Calculated properties

r²SCAN predicts that H3PO4 (R3) has a ΔE_f of -1.6 eV per atom. Measurements on H3PO4 (P21/c) find a formation enthalpy of -1279 kJ/mol (298.15 K).

r²SCAN gives LiPt2Be intermetallic (P4/mmm) an average volume per atom of 12 Å3/atom.

r²SCAN gives BaGe2S5 (Fd-3m) a ΔE_f of -1.0 eV per atom.

r2SCAN+U gives cesium chromium fluoride (CsCr2F6) (P2_12_12_1) an average volume per atom of 18 Å3/atom.

r²SCAN predicts that CeCo2Si2 (I4/mmm) (no spin) has a rigidity modulus of 97 GPa and a Young's modulus (Y) of 237 GPa.

r²SCAN predicts that KNiCl3 (R-3) has a magnetization M of 0.4 μB/atom.

r2SCANh predicts that GaSrGeH (P3m1) has a ΔE_f of -0.6 eV per atom.

r2SCAN+rVV10 predicts that thallium(I) telluride (Tl2Te) (R-3m) has a rigidity modulus of 7 GPa and a Young's modulus (Y) of 18 GPa.

the free ion's multiplets gives Ca3SmMgCu intermetallic (F-43m) a 300 K effective moment of the f-block ion in the free-ion limit of 1.6 Bohr magnetons.

GGA-PBE predicts that MnFeCo intermetallic (Pnma) has a maximum atomic magnetic moment μ_max of 2.58 Bohr magnetons, a spontaneous magnetization of 2.19 T, a magnitude of the spin polarisation P at the Fermi energy of 55 % and a lowest energy among non-FM spin configurations, referenced to FM of 2 meV per magnetic atom.

r²SCAN predicts that Fe10Zr10Si10H9 (P-4) has a magnetization M of 0.0 μB/atom.

HSEsol predicts that K2BaGeSe4 (I-42m) has an average volume per atom of 30 Å3/atom.

HSEsol gives ordered Mg0.5Zn0.5GeP2 (I-4) a calculated E_gap of 1.9 eV.

r²SCAN gives lanthanum hafnium fluoride (LaHfF7) (P2_1/m) a ΔE_f of -4.3 eV per atom.

GGA-PBE predicts that Nb4Ni6Sn5 (I-4) has a mass per unit volume of 8.03 g/cm3, an energy relative to competing phases of 10 meV per atom, an E_coh per atom of 5.05 eV per atom and a density of states at the Fermi energy of 0.22 per eV per atom.

r²SCAN predicts that ordered In0.5Ga0.5Te (P-3m1) has a ΔE_f of -0.4 eV per atom.